An O atom (bonded to 2 In and 1 Ga; 2.77 Å from the defect) at an O vacancy holding two H (charge 0; as two H on metals; the missing O was bonded to 4 In; nearest metals In at 2.2 Å, In at 2.2 Å, In at 2.2 Å, In at 2.3 Å and In at 3.7 Å) in amorphous phase of In-Ga-Zn-O with 4:1:1 cation stoichiometry was studied in LAK on r2SCAN geometries (remark: such values missed their lab check; a learned potential made the glass; includes a lasting rearrangement of the glass), where its quadrupole coupling C_Q of ¹⁷O equals 5.77 MHz.

HBr/β-Si3N4(0001) with 6.0 OH and 6.0 NH per nm² (undissociated, 0.67 molecules/nm²) was studied in RPBE-D3//r2SCAN+rVV10 (remark: not checked against measurements; the surface is metastable, as it has a lower form), where its adsorption energy (negative if bound) equals -0.26 eV.

the elementary step AlH(CH3)2* + RhF6* → AlH(CH3)2F* + RhF5* on Al/Rh-terminated RhAl(110) was studied in rev-vdW-DF2 (remark: this method missed its lab check; a bond is so stretched that an adsorbate may be little more than its pieces; only an estimate, as no saddle converged), where its activation barrier from the separately adsorbed reactants equals 0.11 eV.

Within scalar-relativistic LDA, an isolated pair of neutral Sr atoms (lowest electronic state found, relative to the separate atoms) (remark: not checked against measurements) is found to have an interaction energy (0.7 Å apart) of 718.1 eV, an interaction energy (0.8 Å apart) of 456.2 eV, an interaction energy (0.9 Å apart) of 301.7 eV, an interaction energy (1 Å apart) of 203.3 eV, an interaction energy (1.1 Å apart) of 139.9 eV and an interaction energy (1.2 Å apart) of 97.20 eV.

Ti(NH)Cl4 adsorbed on the N/Ti termination of TiN(100) was studied in rev-vdW-DF2 (remark: this method missed its lab check), where its formation energy (against Ti(s), HCl(g), NH3(g) and H2(g)) equals -8.32 eV.

Within harmonic transition-state theory on RPBE//rev-vdW-DF2, *SiH3CH3 → *SiH2CH3 + *H over Cu(111) (remark: the reactant is unbound in this method, so this means little) is found to have a log10 of the forward rate constant in s⁻¹ (200 °C) of 12.5, a log10 of the forward rate constant in s⁻¹ (300 °C) of 12.6 and a log10 of the forward rate constant in s⁻¹ (400 °C) of 12.6.

Within rev-vdW-DF2//r2SCAN+rVV10, the etch step (*O)3SiF + CF3(g) → (*O)2SiF• + *OCF3 (CF3• breaking the Si-O back bond, from the O side) on α-cristobalite SiO2(101), θ(F) = 4.9 nm⁻² (surface unit cell of 1.63 nm²) (remark: r2SCAN+rVV10 missed its lab check on barriers; semilocal DFT tends to lower or remove radicals' barriers) is found to have an activation barrier (from the adsorbed state) of 3.01 eV, a transition-state energy (relative to the separated reactants) of 2.86 eV and an overall barrier (largest rise from any state to a later one) of 3.01 eV.

Within DFT (r2SCAN), an O atom (bonded to 2 In and 2 Zn; 2.88 Å from the defect) at an O vacancy holding two H (charge +2; as one H on metal and a hydroxyl; the missing O was bonded to 2 In and 1 Zn; nearest metals Zn at 1.9 Å, In at 2.0 Å, In at 2.3 Å, In at 3.2 Å and In at 3.4 Å) in In-Zn-O in the amorphous phase (In:Zn at. ratio 1:1) (remark: not checked against measurements; a learned potential made the glass; without the cell's charged background, about 0.2 eV higher per unit of positive charge; with the core hole its sign may differ) is found to have an initial-state O 1s binding-energy shift (relative to its element's mean in the defect-free film) of 0.12 eV and an initial-state O 1s binding-energy shift (relative to the same atom without the defect) of 0.19 eV.